First-principles data

| compound | space group | system | method | calculated energy gap [eV] | measured |
|---|---|---|---|---|---|
| Bi4Ti3O12 | I4/mmm | at 7.5 GPa | r2SCAN0 | 4.39 | Bi4Ti3O12 (phase not stated) at ambient pressure: band gap 3.1 eV |
| Cd2Hg2Te3S | P1 | - | optB88-vdW | 0.00 | - |
| orthorhombic Ga2BN3 | Imm2 | - | WC | 2.74 | - |
| triclinic C32H34N2O2S2 | P-1 | at 1.5 GPa | LDA | 0.62 | - |
| tetragonal Au2CuSb | P4/mmm | - | WC | 0.00 | - |
| GeSnO4 | C2 | - | HSE06@PBE | 4.36 | - |
| MnCu4S5 | I-4 | +2% biaxial strain in the (001) plane, other dimensions held | PBEsol | 0.00 | - |
| TiCu2Al | P63/mmc | -0.75% biaxial strain in the (0001) plane | HSE06 | 0.00 | - |